First-principles data

| Compound | Theory | Remark | Result |
|---|---|---|---|
| 2D heterostructure WSi2N4/HfSe2 | HSE06 with r2SCAN's spin-orbit shift | - | computed bandgap of HfSe2 1.132 eV; computed bandgap of WSi2N4 2.730 eV |
| 2D heterostructure MoSeTe/MoTeS | HSE06 with r2SCAN's spin-orbit shift | unreliable, as it has next to no gap | computed bandgap of MoTeS 1.490 eV; computed bandgap of MoSeTe 1.592 eV |
| 2D heterostructure PtSeTe/MoSe2 | HSE06 with r2SCAN's spin-orbit shift | - | computed bandgap of MoSe2 1.795 eV; computed bandgap of PtSeTe 1.131 eV |
| HfS3 on MoSTe | HSE06 with r2SCAN's spin-orbit shift | unreliable, as it has next to no gap | computed bandgap of MoSTe 1.490 eV; computed bandgap of HfS3 1.937 eV |
| 2D heterostructure ZrSeS/PtTe2 | HSE06 with r2SCAN's spin-orbit shift | unreliable, as it has next to no gap | computed bandgap of PtTe2 0.646 eV; computed bandgap of ZrSeS 1.376 eV |
| phosphorene on MoSeTe | HSE06 with r2SCAN's spin-orbit shift | - | computed bandgap of MoSeTe 1.592 eV; computed bandgap of phosphorene 1.554 eV |
| 2D heterostructure ZrSe2/PtTe2 | HSE06 with r2SCAN's spin-orbit shift | unreliable, as it has next to no gap | computed bandgap of PtTe2 0.646 eV; computed bandgap of ZrSe2 1.075 eV |
| 2D heterostructure GaGeTe/HfSeS | HSE06 with r2SCAN's spin-orbit shift | - | computed bandgap of HfSeS 1.411 eV; computed bandgap of GaGeTe 1.585 eV |